- interstitial O near the interface of amorphous HfO2 on amorphous InGaZnO4, 5.5 Å into the amorphous HfO2 from interface 2, bonded to 2 Hf + 1 O at charge +2, bonded to 3 Hf at charge -2, Fermi level at the VBM of amorphous InGaZnO4, against O2 molecules: r²SCAN (remark: one site in one model; the defect moves or rebonds away from this site; not checked against measurements) E_f (q = +2) -0.15 eV, E_f (q = 0) 0.58 eV
- wet-etch reaction in which aqueous OH⁻ breaks the Si-Si bond of silicon modeled as a SiH(SiH3)F-SiH3 cluster, associative attack at 1 molar etchant, with 3 more water molecules included explicitly: B3LYP-D4/C-PCM (remark: this method missed its lab check) rise in G at 25 °C evaluated between the same two points as the ωB97M-V barrier 33.7 kJ mol⁻¹
- amorphous Zr2Al2O7 network, reaction Al-O + H2 → Al-H + H-O of one molecule with one Al-O bond, one typical scissile bond of 2.08 Å, first coordination shell of the attacked Al: 5 O, of the leaving O: 2 Al, 2 Zr at 91°, 94° and 109° from the bond: r2SCAN+rVV10 (remark: this method missed its lab check on reaction energies; a learned potential made the glass; other bonds change too; the search is unsure in glasses with a metal) reaction energy ΔE referenced to the isolated molecule and the bare glass, negative if favorable 1.27 eV
- amorphous In-Ga-Zn oxide (In:Ga:Zn = 4:1:1), defect-free, quenched sample 5: HSE06 ΔSCF on r2SCAN geometries (remark: such values missed their lab check; a learned potential made the glass) avg. O 1s − In 3d BE separation shift (sample minus In2O3 crystal) -0.05 eV, change in the site-averaged binding-energy spacing ΔE_B(O 1s − Ga 2p) on going from crystalline β-Ga2O3 to the sample -0.35 eV, avg. O 1s − Zn 2p BE separation shift (sample minus ZnO crystal) -0.46 eV
- fluorite CaF2, Ga(i) migration, path: the lowest for long-range travel, charge +1: r²SCAN (remark: a rival form or path lies close; not checked against measurements) energy barrier to migration with the cell volume changed hydrostatically by -1.5% 1.701 eV, energy barrier to migration with the cell volume changed hydrostatically by +1.5% 1.529 eV, lowest migration barrier over all orientations under -2% biaxial strain in the (001) plane 1.701 eV, lowest migration barrier over all orientations under +2% biaxial strain in the (001) plane 1.365 eV, migration energy at -1% strain under uniaxial stress along [110], most favorable orientation 1.589 eV, migration energy at +1% strain under uniaxial stress along [110], most favorable orientation 1.544 eV
- the reaction CH3CH2OH* → CH3CH2O* + H* on Rh(111) precovered with 9.9 F per nm², 1.01 nm² cell: r2SCAN+rVV10//rev-vdW-DF2 (remark: the same calculation in rev-vdW-DF2 missed its lab check on clean surfaces' barriers; the barrier may be too high, as the path starts above the reactants' lowest state; the slab's lower magnetic state isn't used) forward activation barrier from the adsorbed reactant 2.12 eV, activation barrier for the back reaction starting from separately adsorbed products 1.36 eV, apparent activation energy relative to the gas-phase reactant 0.30 eV, change in transition-state energy from the clean surface, with both energies relative to the gas 0.40 eV
- initially bare tetragonal SrTiO3(001), SrO-ended, after replacing 0.8 O per nm² by S, reaction O(surface) + H2S(g) → S(surface) + H2O(g), 1.21 nm² surface cell: (RPA+rSE)@PBEsol//r2SCAN+rVV10 (remark: not checked against measurements; rSE may overbind here) average reaction energy from zero to this coverage -1.04 eV
- cleavage of the Si–Cl bond in Si(SiH3)3–Cl (a cluster model of halogen-etched silicon) by HF in aqueous solution, associative attack at 1 molar etchant, with 3 more water molecules included explicitly: DLPNO-CCSD(T)/CBS//B3LYP-D4 plus ωB97M-V/SMD solvation (remark: this method missed its lab check; the change with temperature is unreliable; a lower path may exist) base-10 logarithm of the per-bond Eyring rate in s⁻¹ at 80 °C and an etchant concentration of 1 mol L⁻¹ 5.8
- amorphous InGaO_x (In/Ga = 2/1), O atom (bonded to 3 In; 3.72 Å from the defect) at an O vacancy (charge +2; the missing O was bonded to 2 In and 2 Ga; nearest metals Ga at 2.3 Å, Ga at 2.3 Å, In at 2.4 Å, In at 2.4 Å and In at 3.6 Å): LAK on r2SCAN geometries (remark: such values missed their lab check; a learned potential made the glass) ¹⁷O C_Q 4.38 MHz
- arsenic vacancy near the interface between HfO2 and In-terminated InAs(001), 5.0 Å into the InAs from interface 1, the upper cation-terminated (001) face of InAs against HfO2, at a site bonded to 4 In, Fermi level at the VBM of InAs, against grey As: HISS (remark: one site in one model; the defect moves or rebonds away from this site; not converged with the cell's size; not checked against measurements) E_f (q = -3) 6.49 eV
- pristine tungsten (110) substrate, S atom (bonded to 2 H, and to 2 W of the surface) of intact adsorbed H2S, coverage 0.88 × 10¹⁴ cm⁻²: RPBE ΔSCF on r2SCAN+rVV10 geometries (remark: not checked against measurements; at best metastable, as a reacted form is lower) shift in S 2p3/2 core ionisation energy (binding energy plus adsorbate-free surface work function) relative to sulfur attached to 2 H in H2S gas -1.26 eV
- an O vacancy with added N near the interface of amorphous La2O3 on amorphous HfO2, 0.5 Å into the amorphous HfO2 from interface 1: HSE06 (remark: one site in one model; this method missed its lab check) isotropic HFCC (14N) of the atom with the largest spin population, charge state +2 30.2 MHz
- a-InGaZnO (In:Ga:Zn = 1:3:6), O atom (bonded to 1 Ga and 3 Zn; 3.40 Å from the defect) at an O vacancy holding one H (charge -1; as H on metal; the missing O was bonded to 1 Ga and 2 Zn; nearest metals Ga at 1.8 Å, Zn at 1.9 Å, Zn at 2.5 Å, Ga at 2.9 Å and Zn at 3.4 Å): r²SCAN (remark: not checked against measurements; a learned potential made the glass; it may ionize in a larger cell; metals trap two of the electrons, and in HSE06 such forms are almost never as stable as charge +1; without the cell's charged background, about 0.2 eV higher per unit of positive charge; with the core hole its sign may differ) initial-state contribution to the O 1s binding energy shift from the average over O atoms in the defect-free film 0.52 eV, initial-state O 1s core-level binding energy shift relative to the same atom in the defect-free structure 0.07 eV
- 4H-SiC, oxygen–vacancy complex (O(C)–V(C)), hk configuration on C sites, total magnetic moment 0 μ_B for q = +2 and 1 μ_B for q = +1: r²SCAN (remark: such energies were too low in their lab check) vertical photoluminescence energy for electron capture at charge +2 1.19 eV, vertical photoionization energy for electron emission from charge state +1 2.25 eV, vertical luminescence energy for valence-band hole capture, initial defect charge +1 0.36 eV, Franck-Condon photoionization energy for hole release from charge +2 1.41 eV
- a shorted capacitor of polar (Pca21) Hf0.5Zr0.5O2 (001) between V(111) electrodes, 8 cation planes thick, ordered alloy, bcc V strained to fit the film, abrupt single-domain model, polarization counted from cubic fluorite: r2SCAN+rVV10 (remark: not checked against measurements; an electrode reconstructed) out-of-plane polarization ratio P_mid-film/P_bulk 104 %
- interstitial-type H defect near the boundary of non-crystalline La2O3 on non-crystalline SiO2, interface 2, depth 3.0 Å into a-La2O3, CN(La) = 1 and CN(O) = 1 for charge +1, CN(La) = 3 for charge -1: HSE06 (remark: one site in one model; its depth differs with its charge; this method missed its lab check) trap energy E_T − E_V for the +1/-1 transition, with respect to the a-La2O3 valence band 3.19 eV, E_C − E_t (+1/-1, a-La2O3) 1.53 eV, trap energy E_T − E_V for the +1/-1 transition, with respect to the a-SiO2 valence band 5.30 eV, E_C − E_t (+1/-1, a-SiO2) 2.17 eV
- a-InGaZnO (In:Ga:Zn = 1:4:1), Ga atom (bonded to 6 O at 1.89 to 2.24 Å), defect-free, melt-quenched sample 8: r²SCAN (remark: such values missed their lab check; a learned potential made the glass) ⁷¹Ga quadrupole coupling C_Q (eQV_zz/h) -19.6 MHz, electric-field-gradient (EFG) asymmetry η 0.47
- yttrium-doped HfO2 in the polar Pca2_1 phase, Y on 6.25% of cation sites with compensating V_O on 1.56% of O sites, (111) layer under equibiaxial strain of 0%, one Hf30Y2O63 special quasi-random cell, domain-wall-free switching with interchange of spacer and polar sublayers: r²SCAN (remark: the same calculation in r2SCAN+rVV10 missed its lab check; real films switch at far lower fields) E_c (intrinsic, max. path slope, forward) 14.6 MV/cm, homogeneous-switching coercive field from the path's steepest slope, backward 11.7 MV/cm
- amorphous InGaO_x (In/Ga = 1/1), O atom (bonded to 1 In and 2 Ga at 1.83 to 2.16 Å) (the lower in coupling of 2 such), defect-free, melt-quenched sample 6: HSE06 on r2SCAN geometries (remark: such values missed their lab check; a learned potential made the glass) ¹⁷O C_Q 5.43 MHz
- the gas-phase abstraction Pt(acac)2 + NH2 → Pt(CH3C(O)CHC(CH2)O)(acac) + NH3, acac: acetylacetonate: ωB97X-D3(BJ) bond length r(C–H) (reactant 1, reacting bond) 1.10 angstrom, BO_Mayer(C–H) of the reacting bond in reactant 1 0.96, Hirshfeld charge of Pt in the first reactant 0.34 e, Hirshfeld atomic charge of the carbon at the reaction centre in the first reactant -0.11 e
- the aqueous oxidation of the Ge-S bond of GeH2(OH)-SGeH3 (a cluster model of GeS2) by H2O2, 3 further explicit waters, etchant at 1 mol/L, multistep oxidation: r2SCAN-D4/SMD//B3LYP-D4 (remark: this method missed its lab check; the change with temperature is unreliable; B3LYP-D4 and ωB97M-V disagree, so the saddle may be misplaced) base-10 logarithm of the per-bond Eyring rate in s⁻¹ at 80 °C and an etchant concentration of 1 mol L⁻¹ -1.2
- surface reaction Si3H8* → SiH3SiH2SiH2* + H* on CoSi (100), Co/Si-terminated, carrying 1.9 EtCp per nm² beforehand, surface cell area 1.56 nm²: rev-vdW-DF2 (remark: this method missed its lab check on clean surfaces' barriers; the barrier may be too low, as DFT didn't follow the whole path; the clean surface's cell may differ in width; the clean surface's value is doubtful) change in transition-state energy from the clean surface, with both energies relative to the gas 0.82 eV
- adsorbate-free In2O3(111) in the bixbyite structure, C atom (bonded to 2 H, N and C; C-N 1.46 Å, C-C 1.53 Å; one of 3 alike) of intact adsorbed Hf(NEtMe)4, coverage 0.56 × 10¹⁴ cm⁻²: HSE06 ΔSCF on r2SCAN+rVV10 geometries (remark: not checked against measurements) C 1s XPS peak shift in binding energy, referenced to C with bonds to 2 H, N and C in Hf(NEtMe)4 vapour -0.02 eV
- cubic ordered Mg0.25Zn0.75Se (P-43m), antimony substituting for selenium, alloy with ordered site occupancies: HSE06 shortest Sb–Se bond length, q = +4 2.62 angstrom, off-centre displacement of the Sb atom at charge +4 1.58 angstrom, shortest Sb–Se bond length, q = +3 2.68 angstrom, off-centre displacement of the Sb atom at charge +3 1.16 angstrom, shortest Sb–Zn bond length, q = +1 2.60 angstrom, off-centre displacement of the Sb atom at charge +1 0.66 angstrom